With HISS, we obtain for hydrogen interstitial in melt-quenched amorphous InGaZnO4 (3 K/ps) (remark: a learned potential made the glass; the activation energy is too high, to judge by measurements) a standard deviation over samples of the long-range migration barrier from the deepest site (charge +1) of 0.22 eV.